Mo2Ag2NiAl3 (No. 99) by PET-OMat-S (machine-learned potential) -> C44 60.68 GPa, Poisson's ratio νH in the Hill approximation 0.336, longitudinal acoustic velocity (polycrystalline average) 5.299 km s⁻¹, aggregate shear-wave velocity VS 2.636 km s⁻¹, Debye temperature ΘD from the average sound velocity 354.9 K
Mo2O2ICl7 (No. 1), ε_biax = +1.5% in the (100) plane, all other strains zero by r2SCAN+rVV10 -> me* 1.57 m_e
C9H5N (P-1) by non-SCC DFTB+LJ (tight binding) -> calculated bandgap energy 3.9 eV
MgSn3 (No. 221) by MACE-MPA-0 (machine-learned potential) (remark: without LO-TO splitting) -> maximum zone-center phonon frequency (no LO-TO splitting) 141 1/cm